Simulation summary

bare zinc-blende ZnS(110), etch step *ZnCl + HCl(g) → *ZnCl-Cl + H (on 1 S) (HCl splitting its H-Cl bond; once the site has reacted with 1 HCl), 1.22 nm² cell / r²SCAN+rVV10 / equilibrium length of the newly formed Zn-Cl bond in the optimized product structure: 2.23 Å